DFT results

Calculations on tetragonal PdNi₂ [#139] with MEAM (force field) (remark: without LO-TO splitting) yield a top optical phonon of 255 cm-1.
Calculations on trigonal ordered AlAs₀.₅Sb₀.₅ [#156] with PET-OMat-S (machine-learned potential) (remark: without LO-TO splitting) yield a top optical phonon of 343 cm-1.
Calculations on Sc2TiSiO7 [Cm] with rigid-ion Morse (force field) (remark: without LO-TO splitting) yield a top optical phonon of 1001 cm-1.
With DFT-PBE, we obtain for rhombohedral NaLaOSe [#160] (remark: without LO-TO splitting) a top optical phonon of 295 cm-1.
Calculations on monoclinic FeCo₂Pt [#12] with PET-OMat-S (machine-learned potential) (remark: without LO-TO splitting) yield a top optical phonon of 264 cm-1.
Calculations on monoclinic AgGaAsBr [#9] with SevenNet-0 (machine-learned potential) (remark: without LO-TO splitting) yield a top optical phonon of 239 cm-1.
With PBE+D3(BJ), we obtain for rhombohedral InBiPCl [#160] (remark: without LO-TO splitting) a top optical phonon of 252 cm-1.
With PBE+D3(BJ), we obtain for monoclinic ordered Mg₀.₅Zn₀.₅Br₂ [#10] (remark: without LO-TO splitting) a top optical phonon of 284 cm-1.
With PET-OMAD-S+D3(BJ) (machine-learned potential), we obtain for monoclinic ordered Cd₀.₅Zn₀.₅Cl₂ [#12] (remark: without LO-TO splitting) a top optical phonon of 251 cm-1.